Simulation summary

Compound & Symmetry & System & Theory & Remark & Result \\
\hline
sapphire (Al$_2$O$_3$) & - & Te atom occupying an O lattice site (Te$_{O}$), net magnetization 0 μB (q = +4), 1 μB (q = +3) & hybrid DFT (HSE06) & it has rearranged away from the named sites; one charge is never the lowest (negative U); an unsure charge correction; such barriers missed their lab check, and real ones can be far lower & Marcus barrier height for electron trapping at the defect with charge +4 1.58 eV; classical barrier to hole trapping by the defect in charge state +3, from configuration-coordinate curves 0.66 eV; Marcus hole-capture barrier, q = +3 0.53 eV \\
HfO2 & Pca21 & F on O's site next to F on O's site, charge -1, spin 1/2, on the O site with 3 Hf at a mean 2.10 Å and the O site with 4 Hf at a mean 2.18 Å, about C1 symmetry & DD-PBE0 on HSE06 geometries & this charge is never the stable one; the electron may be partly the host's own & total spin population on the F atoms 0.02 electrons; total spin population on the Hf atoms 0.69 electrons; total spin population on the O atoms 0.29 electrons \\
Ta$_4$N$_5$ & I4/m & F bound to the N vacancy, most stable of the nonequivalent N vacancy sites & DFT (r2SCAN) & not checked against measurements; includes the vacancy's move to another kind of site & log₁₀(N$_{vac}$/N$_{host}$) for a trapped F fraction of 0.5 at T = 100 °C -41.6; log₁₀(N$_{vac}$/N$_{host}$) for a trapped F fraction of 0.5 at T = 400 °C -23.0; log₁₀(N$_{vac}$/N$_{host}$) for a trapped F fraction of 0.5 at T = 800 °C -14.4 \\
clean (110) surface of GaAs & - & N atom (bonded to H and 2 Si, and to Ga of the surface) of intact adsorbed SiMe3(NHSiMe3), areal coverage of 0.74 per square nanometer & r²SCAN+rVV10 & - & bonded N–H distance 1.03 Å; bonded N–Si distance 1.83 Å; interatomic distance of the N-Ga bond (adsorbate to substrate) 2.24 Å; z − z(top heavy atom of the adsorbate-free surface) 1.6 Å \\
Ge & - & P–S defect pair (P$_{Ge}$–S$_{Ge}$), at the measured lattice, charge +1, C3v symmetry, local vibrational mode: the highest of 2, 2-fold degenerate & RPBE & - & ω$_{harm}$ (64-site cell, 1 k-point) 348 1/cm \\
β-Si$_3$N$_4$(0001) slab terminated by 6.0 NH$_2$ and 6.0 NH per square nanometer of surface & - & N atom (in C4H13N2Si; bonded to 2 H and Si; accepting an H bond from N) of the adsorbed product of the step N-SiH2(NHtBu)* + NH2 → N-SiH(NH2)(NHtBu)* + H (earlier: SiH2(NHtBu)2 binds at N-H and loses NHtBu as tBuNH2), areal coverage of 0.67 per square nanometer & r²SCAN on r²SCAN+rVV10 geometries & the product may have lower forms & Bader effective charge of nitrogen in the ground state -1.61 e; net Bader charge of the core-ionized nitrogen atom, core-hole charge included -1.39 e; adsorbate Bader electron gain in the core-hole state (overstates charge transfer) 0.12 \\
amorphous phase of GeS$_2$ & - & reaction S-S + NH3 → S-NH2 + H-S of one molecule with one S-S bond, at one 2.05 Å bond picked for a low transition state and for a low product, with the attacked S bonded to 1 S and 1 Ge, and the leaving S to 1 S and 1 Ge at an angle of 104° to the bond, in the product & r²SCAN+rVV10 & a learned potential made the glass; other bonds change too & S(attacked)–S(leaving) distance 3.95 Å; separation between the S under attack and the incoming molecule's N 1.76 Å; distance d(N–H) between the molecule's N and the H being transferred 4.99 Å; d(S_leaving–H_transferred) 1.35 Å \\
rock salt Al0.67Sc0.33N with Zn on 8.33% of the cation sites and Ti on 8.33% of the cation sites & - & stress-free, one quasi-random Al24Sc16Ti4Zn4N48 cell & DFT (PBEsol) & not checked against measurements & a lattice parameter 4.245 Å \\